Calculated properties

[r2SCAN meta-GGA] Ta2WNb2 [I4mm]: resistivity at 300 K = 14.6 μΩ cm